First-principles data

crystal	case	functional	remark	transition-state Gibbs free energy relative to separated reactants, formation of 2 Ge-O bonds with Ge-Ge and O-O cleavage and H transfer at 25 °C [kJ mol⁻¹]
wet-chemical oxidation of the Ge-Ge bond in a GeH(GeH₃)₂-GeH₃ cluster representing germanium by aqueous PAA (peracetic acid)	one-step oxidation, [etchant] = 1 M, 3 extra explicit H2O	ωB97M-V/C-PCM//B3LYP-D4	this method missed its lab check; probably too high, as this functional overestimates saddles with a long O-O bond	162.6